Computed values

1. (101) surface of α-cristobalite SiO2 with 4.9 Q³ silanols per nm², reaction O-Ta(NMe2)4* → O-TaH(NMe2)3* + MeN=CH2 (β-hydride elimination; following O-H* + Ta(NMe2)5 → O-Ta(NMe2)4* + HNMe2; the grafted Ta is bonded to one O of the surface), periodic cell with a 1.63 nm² cross section: HSE06-D3(BJ)//r2SCAN+rVV10 with a ωB97M-V cluster correction (remark: not checked against measurements; a lower path may exist; the saddle may be that of another motion) activation energy E_a 1.76 eV, reverse barrier height measured from the adsorbed product state 0.15 eV, overall E_a (max. rise from any state to a later state, incl. desorption) 2.13 eV
2. otherwise clean Si0.5Ge0.5(001)-2×1, reaction Cl* + H* → HCl(g) (recombinative desorption) at the two atoms of one dimer (Si-Cl and Si-H), 2.46 nm² slab cell: HSE06-D3(BJ)//r2SCAN+rVV10 (remark: r2SCAN+rVV10 missed its lab check on barriers; a lower path may exist; one random arrangement of the alloy; the saddle may be that of another motion) forward activation energy 2.76 eV, reverse reaction barrier relative to the adsorbed product state 0.06 eV, effective energy barrier including the desorption step (largest climb from any state to any later state) 2.77 eV
3. hydroxylated wurtzite ZnO(0001), with 5.6 bridging OH per nm², reaction O-SnCl3* + H2O → O-SnCl2(OH)* + HCl (co-reactant's ligand exchange; following O-H* + SnCl4 → O-SnCl3* + HCl; the grafted Sn is bonded to one O and one OH of the surface), 1.08 nm² cell: HSE06-D3(BJ)//r2SCAN+rVV10 (remark: r2SCAN+rVV10 missed its lab check on barriers; a higher saddle may lie on the way; the barrier may be largely the molecule's release from another site; the polar slab has an unscreened field; the saddle may be that of another motion) activation barrier relative to the adsorbed state 1.61 eV, ΔE‡ measured from the infinitely separated reactants 0.20 eV, barrier for the back reaction out of an intermediate 0.13 eV, effective energy barrier including the desorption step (largest climb from any state to any later state) 2.08 eV
4. uncovered TiN(100) surface, reaction AlMe2* → AlMe* + Me* (further dissociation; following AlMe3 → AlMe2* + Me*; the grafted Al is bonded to one N of the surface), 1.16 nm² slab cell: RPBE//r2SCAN+rVV10 (remark: not checked against measurements; its electronic state is in doubt; the saddle may be that of another motion) forward activation energy 1.34 eV, reverse barrier height E_b,rev 0.35 eV
5. GaN(0001), with OH on three in four of the top Ga atoms and H2O on the rest, reaction O-H* + WF6 → O-WF5* + HF (first ligand exchange), 1.05 nm² cell: r2SCAN+rVV10 (remark: this method missed its lab check on barriers; a higher saddle may lie on the way; other bonds change too; the polar slab has an unscreened field) activation barrier relative to the adsorbed state 1.04 eV, ΔE‡ measured from the infinitely separated reactants -0.67 eV, barrier for the back reaction out of an intermediate 1.05 eV, effective energy barrier including the desorption step (largest climb from any state to any later state) 1.04 eV
6. H-covered Si(111) with one adatom bound to each topmost Si, etch step H2O2(g) → H2O (near the surface, with no covalent bond to it) + O (on a further Si), with the surface's Si-Si parted, and Si-H formed (the first reaction of H2O2 near the Si-Si back bond of (*Si)3Si(OH)), periodic slab with a lateral area of 1.15 nm²: rev-vdW-DF2//r2SCAN+rVV10 (remark: r2SCAN+rVV10 missed its lab check on barriers; another bond may react more easily) activation barrier relative to the adsorbed reactants 0.57 eV, transition-state energy minus the sum of the isolated reactant energies 0.15 eV, back-reaction barrier 3.30 eV
7. hydroxylated monoclinic HfO2(-111) with 2.3 terminal and 2.3 bridging OH/nm², reaction O-Hf(NEtMe)3* → O-Hf(NEtMe)(NMeCHMe)* + HNEtMe (hydrogen transfer between ligands; following O-H* + Hf(NEtMe)4 → O-Hf(NEtMe)3* + HNEtMe; the grafted Hf is bonded to two O of the surface), 1.31 nm² slab cell: RPBE//r2SCAN+rVV10 (remark: not checked against measurements) kinetic barrier, largest minimum-to-TS energy rise 1.45 eV
8. non-crystalline SiBCN with 8 atom % H (represented by Si28B24N54C8H10), reaction B-N + CH3OH → B-OCH3 + H-N of one molecule with one B-N bond, selected typical bond: 1.44 Å, target B coordination: 2 N and 1 C, leaving N coordination: 2 B and 1 Si, angles to the bond at that N: 117°, 121°: PBE0-D3(BJ) on r2SCAN+rVV10 geometries (remark: barely checked against measurements; the glass is a bond-switching model; other bonds change too; this glass's gap and easiest reactions may be those of defects; probably about 0.2 eV too low, to judge by coupled cluster on molecules; the attacked bond doesn't fully break) barrier height from the molecule's lowest-energy configuration adjacent to the bond 1.77 eV
9. bare bixbyite Sc2O3(111), ligand transfer O* + Hacac → O-H* + acac*, which hands acac to a top Sc atom (originally bonded to 5 O), 1.67 nm² cell: HSE06-D3(BJ)//r2SCAN+rVV10 (remark: not checked against measurements; a lower path may exist) activation barrier relative to the adsorbed state 0.15 eV, relative energy of the transition state, with the separated reactants as zero -1.47 eV, transition-state energy relative to the final state, E_TS − E_FS 0.88 eV, overall energy barrier (largest energy rise from any state to any later state) 0.15 eV
10. Ge(100)(2×1) with two H atoms per dimer (one on each Ge), etch step (*Ge)2Ge(OH)2 + HF(g) → (*Ge)GeF(OH)2 + *GeH (HF breaking the Ge-Ge back bond; once the site has reacted with 1 H2O), periodic slab with a lateral area of 1.28 nm²: r2SCAN+rVV10 (remark: this method missed its lab check on barriers) activation barrier relative to the adsorbed reactants 1.88 eV, transition-state energy minus the sum of the isolated reactant energies 1.27 eV, back-reaction barrier 1.47 eV
11. clean c(4×4)β surface of AlAs(001), reaction Si2H6(g) → SiH3* + SiH3* (dissociative adsorption) at the two atoms of one dimer (bare As and bare As), the dimer sits at the centre of its block, 1.28 nm² lateral cell: r2SCAN+rVV10 (remark: this method missed its lab check on barriers) energy barrier relative to the adsorbed reactants 1.78 eV, energy of the activated complex with the isolated reactants taken as zero 1.43 eV, overall activation energy (maximum energy increase from any state to any later state) 1.78 eV
12. clean AlN(10-10) surface, reaction C3H8(g) → CH(CH3)2* + H* (dissociative adsorption; CH(CH3)2 goes to the Al atom and H to the N atom) at two top atoms that face each other across a trough (bare Al and bare N), periodic cell with a 1.23 nm² cross section: RPBE//r2SCAN+rVV10 (remark: r2SCAN+rVV10 missed its lab check on barriers) energy barrier relative to the adsorbed reactants 0.73 eV, energy of the activated complex with the isolated reactants taken as zero 0.87 eV, energy barrier in the reverse direction 1.09 eV, overall activation energy (maximum energy increase from any state to any later state) 0.87 eV
13. amorphous GaF3 (a-GaF3), ligand transfer F* + Hacac → acac* + HF, which hands acac to a top Ga atom (originally bonded to 5 F), lateral cell area of 1.39 nm²: ωB97M-V//r2SCAN+rVV10 (remark: r2SCAN+rVV10 missed its lab check on barriers; a lower path may exist; one site of one small amorphous model) activation barrier relative to the adsorbed state 0.89 eV, relative energy of the transition state, with the separated reactants as zero -0.68 eV, E_a,reverse relative to an intermediate 0.50 eV
14. (0001)-oriented beta-Si3N4 with surface concentrations of 6.0 NH2/nm2 and 6.0 NH/nm2, reaction N-SiI3* + NH3 → N-SiI2(NH2)* + HI (co-reactant's ligand exchange; following N-H* + SiI4 → N-SiI3* + HI; the grafted Si is bonded to one NH of the surface), periodic cell with a 1.50 nm² cross section: HSE06-D3(BJ)//r2SCAN+rVV10 with a CCSD(T) cluster correction (remark: r2SCAN+rVV10 missed its lab check on barriers) energy barrier relative to the adsorbed reactants 0.60 eV, energy of the activated complex with the isolated reactants taken as zero 0.24 eV, E_b,rev from an intermediate state 0.87 eV, overall E_a (max. rise from any state to a later state, incl. desorption) 0.81 eV
15. Ta(110) with 3.3 Cl/nm² on the terrace, etch step *TaCl2 + *Cl → TaCl3(g) (the Ta is an adatom, and takes Cl from the terrace), lateral cell area of 1.23 nm²: r2SCAN+rVV10 (remark: not checked against measurements; a higher saddle may lie on the way; other bonds change too) barrier height 0.59 eV, activation energy of the reverse reaction, measured from the adsorbed products 0.39 eV, overall activation barrier including product desorption (maximum energy increase from any state to a subsequent one) 5.50 eV
16. bare Ru(0001) surface, reaction CoCp2 → Co(C5H5)* + C5H5* (dissociative adsorption), 1.01 nm² slab cell: rev-vdW-DF2//r2SCAN+rVV10 (remark: r2SCAN+rVV10 missed its lab check on barriers; a lower path may exist; the saddle may be that of another motion) activation barrier relative to the adsorbed state 0.65 eV, ΔE‡ measured from the infinitely separated reactants -1.01 eV
17. amorphous Al3O3N, reaction Al-O + NH3 → Al-NH2 + H-O of one molecule with one Al-O bond, at one 1.86 Å bond picked as typical, with the attacked Al bonded to 5 O and 1 N, and the leaving O to 3 Al at angles of 129° and 140° to the bond: r2SCAN on r2SCAN+rVV10 geometries (remark: barely checked against measurements; a learned potential made the glass; other bonds change too; probably about 0.2 eV too low, to judge by coupled cluster on molecules; the search is unsure in glasses with a metal) barrier height from the molecule's lowest-energy configuration adjacent to the bond 1.20 eV
18. fluorinated (111)-oriented slab of bixbyite Y2O3 with 9.3 × 10¹⁴ fluorine atoms per cm², etch step HF(g) → F (on 1 Y) + H (on 1 O) (HF splitting its H-F bond, starting over Y and O), lateral cell area of 1.94 nm²: r2SCAN+rVV10 (remark: not checked against measurements; no saddle was found; the barrier from the intact adsorbed state is unknown; the surface has many forms, and lower ones may exist) E_a from the initial state of the path 0.00 eV
19. fluorinated β-Ga2O3(010) with 2.9 terminal and 8.7 bridging F per nm², etch step *GaF3 + *O + HF(g) + H2O(g) → *GaF3-F + *O-H + H2O(g) (HF splitting its H-F bond over GaF3 and O, with H2O as the proton's relay), periodic slab with a lateral area of 1.37 nm²: HSE06-D3(BJ)//r2SCAN+rVV10 (remark: not checked against measurements; a barrierless path may exist; a higher saddle may lie on the way; the saddle covers only a later part of the step; the surface is metastable, as it has a lower form) activation barrier relative to the adsorbed reactants 0.86 eV, transition-state energy minus the sum of the isolated reactant energies -1.57 eV, overall E_a (max. rise from any state to a later one, incl. desorption) 1.63 eV
20. MgCl2(10-14), ligand transfer Cl* + CF3COOH → CF3COO* + HCl, which hands CF3COO to a top Mg atom (originally bonded to 5 Cl), 1.56 nm² cell: ωB97M-V//r2SCAN+rVV10 (remark: r2SCAN+rVV10 missed its lab check on barriers; a lower path may exist) activation barrier relative to the adsorbed state 0.70 eV, relative energy of the transition state, with the separated reactants as zero -0.30 eV, activation energy of the reverse reaction, measured from the adsorbed products 0.20 eV, overall activation barrier including product desorption (maximum energy increase from any state to a subsequent one) 0.92 eV
21. amorphous InGaZnO4 surface with 6.9 OH groups per square nanometer, reaction O-H* + GaEt3 → O-GaEt2* + C2H6 (first ligand exchange), periodic cell with a 1.16 nm² cross section: rev-vdW-DF2//r2SCAN+rVV10 (remark: r2SCAN+rVV10 missed its lab check on barriers; one patch of a glass that a learned potential made) energy barrier relative to the adsorbed reactants 0.49 eV, energy of the activated complex with the isolated reactants taken as zero -0.79 eV, reverse barrier height measured from the adsorbed product state 1.58 eV, overall E_a (max. rise from any state to a later state, incl. desorption) 0.49 eV
22. non-crystalline SiOCN with 11 atom % H (represented by Si40O40N18C10H14), reaction Si-O + CH3OH → Si-OCH3 + H-O of one molecule with one Si-O bond, reaction at the bond whose TS lies lowest of those examined: PBE0-D3(BJ) on r2SCAN+rVV10 geometries (remark: barely checked against measurements; the glass is a bond-switching model; probably about 0.2 eV too low, to judge by coupled cluster on molecules) barrier height from the molecule's lowest-energy configuration adjacent to the bond 0.94 eV
23. bare Al(111) surface, reaction C5H5* + H* → CpH (ligand's removal by adsorbed hydrogen; following CpH → C5H5* + H*), 1.10 nm² slab cell: RPBE//r2SCAN+rVV10 (remark: not checked against measurements) forward activation energy 0.65 eV, reverse reaction barrier relative to the adsorbed product state 0.98 eV, effective energy barrier including the desorption step (largest climb from any state to any later state) 0.65 eV
24. clean GaSb(110) surface, reaction GeH4(g) → GeH3* + H* (dissociative adsorption; GeH3 goes to the Ga atom and H to the Sb atom) at two bonded surface atoms (bare Ga and bare Sb), 1.58 nm² slab cell: RPBE//r2SCAN+rVV10 (remark: r2SCAN+rVV10 missed its lab check on barriers) activation barrier relative to the adsorbed state 1.04 eV, ΔE‡ measured from the infinitely separated reactants 1.17 eV, reverse barrier height E_b,rev 0.65 eV, overall activation energy, largest rise from any state to a later one 1.17 eV
25. uncovered InP(110) surface, reaction N2H4 → NHNH2* + H* (dissociative adsorption), 1.47 nm² slab cell: HSE06-D3(BJ)//r2SCAN+rVV10 (remark: r2SCAN+rVV10 missed its lab check on barriers) activation barrier relative to the adsorbed state 1.66 eV, ΔE‡ measured from the infinitely separated reactants 0.31 eV, reverse barrier height E_b,rev 0.92 eV
26. hydroxylated m-ZrO2(001) (7.5 bridging OH nm⁻²), reaction O-Ti(NMe2)3* + H2O → O-Ti(NMe2)2(OH)* + HNMe2 (co-reactant's ligand exchange; following O-H* + Ti(NMe2)4 → O-Ti(NMe2)3* + HNMe2; the grafted Ti is bonded to two O and one OH of the surface), periodic cell with a 1.07 nm² cross section: rev-vdW-DF2//r2SCAN+rVV10 (remark: r2SCAN+rVV10 missed its lab check on barriers; a higher saddle may lie on the way; a lower path may exist; the barrier may be largely the molecule's release from another site) energy barrier relative to the adsorbed reactants 1.65 eV, energy of the activated complex with the isolated reactants taken as zero 0.86 eV, reverse barrier height measured from the adsorbed product state 2.39 eV
27. hydroxylated α-phase Al2O3(0001) at 15.3 bridging OH per nm², reaction O-SiH(NMe2)2* + H2O → O-SiH(NMe2)(OH)* + HNMe2 (co-reactant's ligand exchange; following O-H* + SiH(NMe2)3 → O-SiH(NMe2)2* + HNMe2; the grafted Si is bonded to one O of the surface), periodic cell with a 1.37 nm² cross section: rev-vdW-DF2//r2SCAN+rVV10 (remark: r2SCAN+rVV10 missed its lab check on barriers; a higher saddle may lie on the way) energy barrier relative to the adsorbed reactants 1.82 eV, energy of the activated complex with the isolated reactants taken as zero 1.16 eV, reverse barrier height measured from the adsorbed product state 2.42 eV
28. otherwise H-covered 3C-SiC(001)-2×1, reaction PH2* → PH* + H* (decomposition of an adsorbed fragment; the group's H moves to a surface Si atom that is bonded to its site) at the two atoms of one dimer (Si-PH2 and bare Si), 1.52 nm² cell: ωB97M-V//r2SCAN+rVV10 (remark: r2SCAN+rVV10 missed its lab check on barriers; the reference surface relaxed to a lower form) forward activation energy 1.24 eV, reverse barrier height E_b,rev 1.56 eV
29. TiO2 in non-crystalline form, reaction Ti-O + CH3OH → Ti-OCH3 + H-O of one molecule with one Ti-O bond, attack on Ti bonded to 6 O, cleaving one typical 1.97 Å bond to O that links 3 Ti, at 102° and 145° to that bond: PBE0-D3(BJ) on r2SCAN+rVV10 geometries (remark: barely checked against measurements; a learned potential made the glass; other bonds change too; probably about 0.2 eV too low, to judge by coupled cluster on molecules; the search is unsure in glasses with a metal; includes the molecule's move from another atom, where it may react more easily; the attacked bond doesn't fully break) barrier height from the molecule's lowest-energy configuration adjacent to the bond 1.67 eV
30. TeO2 in non-crystalline form, reaction Te-O + NH3 → Te-NH2 + H-O of one molecule with one Te-O bond, reaction at the bond whose TS lies lowest of those examined: r2SCAN on r2SCAN+rVV10 geometries (remark: barely checked against measurements; a learned potential made the glass; probably about 0.2 eV too low, to judge by coupled cluster on molecules) barrier height from the molecule's lowest-energy configuration adjacent to the bond 0.57 eV
31. (100)-oriented β-ZrF4 surface, ligand transfer F* + B(CH3)3 → CH3* + BF(CH3)2, which hands CH3 to a top Zr atom (originally bonded to 6 F), lateral cell area of 1.54 nm²: r2SCAN+rVV10 (remark: this method missed its lab check on barriers; a lower path may exist) activation barrier relative to the adsorbed state 0.44 eV, relative energy of the transition state, with the separated reactants as zero 0.10 eV, activation energy of the reverse reaction, measured from the adsorbed products 0.21 eV, overall activation barrier including product desorption (maximum energy increase from any state to a subsequent one) 1.11 eV
32. otherwise H-terminated diamond(001)-(2×1) surface, reaction PH2* → PH* + H* (decomposition of an adsorbed fragment; the group's H moves to a surface C atom that is bonded to its site) at the two atoms of one dimer (C-PH2 and bare C), 1.01 nm² slab cell: r2SCAN+rVV10 (remark: this method missed its lab check on barriers) forward activation energy 0.68 eV, reverse barrier height E_b,rev 1.70 eV